Within BEEF-vdW, a (110) film of MgAg2Cu (about 11 Å thick, with Li for the outermost Ag) is found to have a work function φ of 3.82 eV.
The (11-20) surface of TiVMo2N4 (space group P3m1) (5.6 Å film) was studied in HSEsol+SOC, where its work function φ equals 3.88 eV.